| crystal | space group | system | theory | remark | density of states N(E) averaged over approximately E_F ± 0.2 eV [states/eV per atom] |
|---|---|---|---|---|---|
| ordered Sr₀.₅Ca₀.₅Ag | P4/mmm, #123 | (110) surface plane, 5.3 Å thin film | DFT-HSE06 | - | 0.706 |
| AgAl | P6₃/m, #176 | (0001) surface plane, 9.4 Å thin film | AM05 | - | 0.282 |
| SrLaSi₄ | I4̄m2, #119 | - | DFT (LDA) | - | 0.352 |
| Ti₂As | Pnma, #62 | (001) surface plane, 4.1 Å thin film | DFT-PBEsol | - | 1.461 |
| MoNi₂ | - | (001) thin film, ~8 Å thick ({0001} of the parent hexagonal lattice), outermost Ni replaced by Pd | DFT-PBEsol | doubtful: the average over energy may be far from the value at the Fermi level itself, and can even change the other way | 0.917 |
| Ti₄AgAl₅ | P4/mmm, #123 | (110) surface plane, 6.0 Å thin film | vdW-DF3-opt1 | - | 1.083 |
| NbBSe | R3̄m, #166 | - | r2SCAN+D3(BJ) | - | 0.219 |
| AuCu₂Sn₄ | - | (0001) thin film, thickness t ≈ 9 Å (ordered-cell indices), In substitution at the outermost Sn sites | DFT-r2SCAN | - | 0.477 |